Simulation summary

## cubic indium arsenide (F-43m), Ge replacing As, charge -1
HSE06 hybrid DFT results
on-site force constant of Ge (in any direction): 10.6 eV/Å²

## 3C-silicon carbide (F-43m), Ge replacing Si, neutral
r2SCAN meta-GGA results
on-site force constant of Ge (in any direction): 25.4 eV/Å²

## diamond cubic Si (Fd-3m), Ge on Si's site, neutral
HSE06 hybrid DFT results
on-site force constant of Ge (in any direction): 13.6 eV/Å²

## BN (F-43m), Ge on B's site, charge +1
DFT (PBEsol) results
remark: from a small supercell, whose images affect the defect strongly
on-site force constant of Ge (in any direction): 46.7 eV/Å²

## cubic BAs (F-43m), Ge on As's site, charge -1
HSE06 hybrid DFT results
on-site force constant of Ge (in any direction): 19.6 eV/Å²

## wurtzite zinc oxide, Ge replacing Zn, charge +2
r2SCAN meta-GGA results
on-site force constant of Ge (softest direction): 33.0 eV/Å²
on-site force constant of Ge (intermediate direction): 34.7 eV/Å²
on-site force constant of Ge (stiffest direction): 34.7 eV/Å²

## alpha-beryllium oxide, Ge replacing Be, neutral
HSE06 hybrid DFT results
on-site force constant of Ge (softest direction): 16.6 eV/Å²
on-site force constant of Ge (intermediate direction): 16.6 eV/Å²
on-site force constant of Ge (stiffest direction): 18.4 eV/Å²

## beta-Ga2O3 (C2/m), Ge on Ga's site, tetrahedral Ga site, charge +1
HSE06 hybrid DFT results
on-site force constant of Ge (softest direction): 32.0 eV/Å²
on-site force constant of Ge (intermediate direction): 39.5 eV/Å²
on-site force constant of Ge (stiffest direction): 41.0 eV/Å²

## ZnInGaO4 (R3m), Ge on In's site, ordered model, charge +1
DFT (PBEsol) results
remark: its small supercell probably lowers the symmetry
on-site force constant of Ge (softest direction): 15.7 eV/Å²
on-site force constant of Ge (intermediate direction): 21.5 eV/Å²
on-site force constant of Ge (stiffest direction): 21.7 eV/Å²